According to DFT-r2SCAN, Ni₆AgCu (space group P1̄) has a volume per atom of 11.4 Å^3/atom. At the SOGGA11 level, Si on the Al site (Si_Al) in Y₂Cu₃Zn₄Al (space group P4̄m2) (1 in 4) shows a near-Fermi-level density of states (DOS, window half-width ≈ 0.4 eV) of 0.526 states/eV per atom. According to optB86b-vdW, the (100) CaTi₂WO₈ surface (space group C2/m) (10.5 Å film) (remark: doubtful: it includes the strain energy of another functional's geometry) has a specific surface energy of 0.85 J/m^2. According to DFT-PBEsol, VFe4S4 (space group I4/m) has a ΔHf of -0.54 eV atom⁻¹. At the r2SCAN+SOC level, CrPdAs (space group Pnma) shows a near-Fermi-level density of states (DOS, window half-width ≈ 0.4 eV) of 0.346 states/eV per atom, a maximum spin magnetic moment on a single atom of 3.517 μ_B and a largest orbital moment magnitude on any atom of 0.014 μ_B. At the r2SCAN+SOC level, LaCuRhGe₂ (space group I4̄m2) shows a near-Fermi-level density of states (DOS, window half-width ≈ 0.2 eV) of 0.665 states/eV per atom. According to DFT (LDA), AgIrAu₁₀ (space group P1̄) has a near-Fermi-level density of states (DOS, window half-width ≈ 0.4 eV) of 0.379 states/eV per atom. At the SevenNet-0 (machine-learned potential) level, Sc₆FeCoAg₄ (space group Amm2) shows a volume per atom of 18.6 Å^3/atom. According to r2SCAN+SOC, bct Sn (space group I4/mmm) has a computed E_gap of 0.00 eV. Experiment gives Sn (α) a band gap of 0.0 eV (300 K, direct). According to DFT-PBEsol, the (010) surface of In2PAs (space group Pmc21) (7.3 Å film) has an ionization potential of 4.89 eV. At the DFT-HSE06 level, a two-dimensional structure of W₂Mo₃Se₁₀ shows an ionization potential of 5.61 eV. According to rev-vdW-DF2, Zr₆PdSn₂ (space group P31m) has a near-Fermi-level density of states (DOS, window half-width ≈ 0.4 eV) of 1.006 states/eV per atom. According to DFT-HSE06, the (010) NbRu₂NiAl₂ surface (space group Amm2) (8.4 Å film) (remark: doubtful: it includes the strain energy of another functional's geometry) has a specific surface energy of 2.20 J/m^2. According to TM, Zn substituting for Ni (next to 9 Ni and 3 Sn) in Ni5Sn (space group R32) (1 in 20) (remark: doubtful: the average over energy may be far from the value at the Fermi level itself, and can even change the other way) has a near-Fermi-level density of states (DOS, window half-width ≈ 0.4 eV) of 1.234 states/eV per atom. According to DFT-r2SCAN, Zn2CdHg2Se2Te3 (space group Cm) has a hole effective mass (harmonic mean over directions) of 0.128 m0 and an energy of mixing ΔE_mix (reference states: Cd₃Hg₂Se₂Te₃ and Zn₃Hg₂Se₂Te₃, both in space group Cm) of 2.335 meV atom⁻¹. At the PET-MAD-S 1.6 (machine-learned potential) level, a neutral native Y interstitial (Yᵢ) in YIrBi (space group P31m) (27-atom cell, from the pure elements) shows a defect formation energy of 2.63 eV.